Simulation summary

Task: estimate the PET-MAD-S 1.6+D3(BJ) (machine-learned potential) result for K2CdThTe2S2 (P2/m, No. 10).
Answer: formation energy -1.50 eV/atom

Task: estimate the r2SCAN+D3(BJ) result for Ta2VIr3Rh3Zn3 (Imm2).
Answer: volume 14.1 Å³/atom

Q: What does HSE06 hybrid DFT give for AcCuF6 (C2/m, No. 12)?
A: The computed band gap is 3.95 eV.

Task: estimate the PET-OMat-S (machine-learned potential) result for AlGaP2Te6Se2 (P1, No. 1).
Answer: bulk modulus 13 GPa